Crystal  Case  Theory  Remark  Result
hcp Ru (11-21)[1-100] symmetrical tilt grain boundary containing N  interstitial, 2.39 solute atoms per nm²  DFT-r2SCAN  -  minimum N–Ru separation 1.91 angstrom; Bader charge on the nitrogen solute -1.06 e; grain boundary expansion relative to the clean boundary, measured along the boundary normal 0.12 angstrom
dried amorphous SiO2 substrate with exposed, strained silicon sites and 1.4 × 10¹⁴ free OH groups per cm²  O atom (in CO2; bonded to C, and to Si of the surface) of reacted CO2 (inserted into a surface Si-O bond), coverage 0.69 per nm²  r2SCAN ΔSCF on r2SCAN+rVV10 geometries  not checked against measurements; one small patch, and a learned potential made the glass; the surface is metastable, as it has a lower form; other products may be lower  O 1s core-level shift (CLS) from the line of O bound to C in gas-phase CO2 -2.44 eV; initial-state O 1s chemical shift referenced to C-bonded O in the free CO2 molecule -0.78 eV; screening contribution to the O 1s binding energy shift with respect to O bound to C in gaseous CO2 -1.66 eV
cadmoselite (cadmium selenide)  point defect Si_i  DD-RSH-CAM  a lower state may be missing; the guest may have taken a host atom's site; spin-orbit coupling matters here, and is left out; this method missed its lab check  (4+/2+) level relative to the valence band maximum 0.73 eV; (4+/2+) level's depth below the conduction band minimum 1.37 eV
non-crystalline Ga-Zn oxide of metal composition Ga:Zn = 2:1  O atom (bonded to 2 Ga and 1 Zn; 3.90 Å from the defect) at interstitial H (charge -1; as a hydroxyl; nearest metals Zn at 2.4 Å, Zn at 2.5 Å, Zn at 2.6 Å, Zn at 2.8 Å and Ga at 2.8 Å)  DFT-r2SCAN  such values missed their lab check; a learned potential made the glass; metals trap two of the electrons, and in HSE06 such forms are almost never as stable as charge +1; includes a lasting rearrangement of the glass  oxygen-17 quadrupolar coupling C_Q 4.96 MHz; η (EFG) 0.82
the reaction SiH3CH3* → CH3* + SiH3* on Si-terminated NbSi2(10-12)  -  r2SCAN+rVV10//rev-vdW-DF2  the same calculation in rev-vdW-DF2 missed its lab check  ETS − EIS, with the adsorbed reactant as initial state 1.28 eV; Ea,app (from the gas-phase reactant) 0.37 eV
(0001)-oriented β-Si3N4 with 6.0 NH2 and 6.0 NH surface species per nm²  band of the antisymmetric C-H stretch of CH3 bonded to N (the higher in wavenumber of 2 such; 3 modes per cell) at the reacting site after the step N-H* + SiMe2(NMe2)2 → N-SiMe(NMe2)2* + CH4, 1.5 nm² cell  DFT-PBEsol  not checked against measurements; the product may have lower forms; rough, from few k-points  infrared band strength per cell, summed over the two in-plane axes 42 km/mol
bare Ru(0001) as against amorphous SiO2 with 4.1 × 10¹⁴ OH/cm²  initial uptake of triethylaluminium after the inhibitor aniline (100 Pa; a layer with a one-molecule gap in each cell wherever it stays), precursor at 10 Pa  transition-state theory on optB88-vdW//r2SCAN+rVV10 (no better than guessing on published processes)  r2SCAN+rVV10 missed its lab check on sticking probabilities; first steps on ideal surfaces, not a film's selectivity; one patch of a glass that a learned potential made; the slab has a lower form; this approach missed its lab check on selectivity; uptake on Ru(0001) may be too high  log10 of the ratio of the uptake rate on Ru(0001) to that on SiO2 at 150 °C 0.0; log10 of the ratio of the uptake rate on Ru(0001) to that on SiO2 at 250 °C 0.0; log10 of the ratio of the uptake rate on Ru(0001) to that on SiO2 at 350 °C -0.5
m-hafnium oxide  C_O-W_Hf associate, charge 0, at a 3-fold site of O, C1 symmetry, local vibrational mode: the only one, mainly a stretch of W-C  DFT-r2SCAN  its lab check passed, but had no case like this  harmonic isotope shift ν(¹³C) − ν(¹²C) for substitution of the defect C atom -41.2 cm^-1
gaseous BrF4  name: bromine tetrafluoride  ωB97M-V//ωB97X-D3(BJ)  not checked against measurements  IE_v 12.39 eV; adiabatic ionization energy (AIE) 10.78 eV; vertical electron affinity 3.97 eV; adiabatic electron affinity 5.30 eV; vertical electron detachment energy of the anion 6.02 eV
Ni(111) with adsorbed CCHCHCHCHO  -  r2SCAN+rVV10//rev-vdW-DF2  the same calculation in rev-vdW-DF2 missed its lab check  formation energy referenced to gas-phase CH4, H2O and H2 6.01 eV
aqueous conversion of [Cd(C2H3O2)(H2O)6]⁺ (pentagonal bipyramidal, singlet, ligand bound by 1 carboxyl O) to [Cd(C2H3O2)(H2O)4]⁺ (octahedral, singlet, ligand bound by 2 carboxyl O)  balanced by liquid water; ligand, in any protonation state: acetate  LC-ωPBE-D3(BJ)/SMD//B3LYP-D4 with no outer waters  not checked against measurements  ΔG° at 25 °C -27.4 kJ/mol
adlayer of MoCp on Mo(321)  1.11 nm² cell  optB88-vdW//rev-vdW-DF2  not checked against measurements; at best metastable in rev-vdW-DF2; lies above a mixture of thinner and denser layers in rev-vdW-DF2  mean formation energy per adsorbate at 5.4 per nm², against Mo(s), CH4(g) and H2(g) 5.76 eV